At the r²SCAN level, PtNi$_3$Mo in P-1 shows a DOS at the Fermi level (SOC included) of 1.07 per eV per atom. At the r²SCAN level, CaCu5-type Fe$_5$Th shows a DOS at the Fermi level (SOC included) of 0.65 per eV per atom. At the r²SCAN level, Ir$_2$RhTi in P4/mmm shows a DOS at the Fermi level (SOC included) of 0.68 per eV per atom and an E$_{coh}$ (SOC) of 6.42 eV per atom. According to r²SCAN, Pu$_3$UCe$_2$P$_6$ in C2/m has a DOS at the Fermi level (SOC included) of 0.97 per eV per atom. According to r²SCAN, lead in Fm-3m has a DOS at the Fermi level (SOC included) of 0.53 per eV per atom. At the r²SCAN level, Pt$_7$PdSi$_2$ in I4/mmm shows a DOS at the Fermi level (SOC included) of 0.46 per eV per atom. According to r²SCAN, Al$_2$Ir$_2$FeMnV$_2$ in P-4m2 has a DOS at the Fermi level (SOC included) of 0.23 per eV per atom and an E$_{coh}$ (SOC) of 5.20 eV per atom. According to r²SCAN, Pt$_5$Pd$_2$Mn in I4/mmm has a DOS at the Fermi level (SOC included) of 0.90 per eV per atom. At the r²SCAN level, HfCoB4 in Cmmm shows a DOS at the Fermi level (SOC included) of 0.33 per eV per atom and an E$_{coh}$ (SOC) of 6.51 eV per atom. At the r²SCAN level, Y3Pd2Au in Cmmm shows a DOS at the Fermi level (SOC included) of 0.62 per eV per atom. According to r²SCAN, UCr$_2$Li$_3$S$_6$ in C2/m has a DOS at the Fermi level (SOC included) of 0.09 per eV per atom. At the r²SCAN level, BiSn$_2$In$_4$ in R-3m shows a DOS at the Fermi level (SOC included) of 0.46 per eV per atom. At the r²SCAN level, Rb2CaNpO6 in Fm-3m shows a DOS at the Fermi level (SOC included) of 0.81 per eV per atom. At the r²SCAN level, Sc$_4$As$_2$TeSe in P2/m shows a DOS at the Fermi level (SOC included) of 0.46 per eV per atom. At the r²SCAN level, AuFe$_2$Sc$_5$ in I4/mcm shows a DOS at the Fermi level (SOC included) of 0.67 per eV per atom. According to r²SCAN, Ir$_2$La$_2$Si$_2$B in C2/m has a DOS at the Fermi level (SOC included) of 0.35 per eV per atom and an E$_{coh}$ (SOC) of 6.14 eV per atom.